First-principles data

compound	symmetry	theory	magnetic moment [μB/atom]
trigonal praseodymium oxysulphide	P-3m1, No. 164	DFT-PBEsol	0.80